Calculated properties

InGa2Al2BAs6 (Cm) | PET-OMAD-S (machine-learned potential) | shear modulus (Hill average) 33.65 GPa | Young's modulus (Hill average) 86.76 GPa | highest zone-centre vibration of the computed cell 573.5 cm⁻¹ | energy of mixing from Ga3Al2BAs6 and In3Al2BAs6 in the Cm structure 3.230 meV/atom | Poisson's ratio (Hill average) 0.289 | Vickers hardness (empirical estimate) 5.081 GPa